{"formula": "BaZnSbF", "sg": "P4/nmm", "xc": "r2SCAN meta-GGA", "E_f [eV per atom]": -2.01}
{"formula": "NiBeB2", "sg": "Amm2", "xc": "DFT (PBE)", "E_f [eV per atom]": -0.03}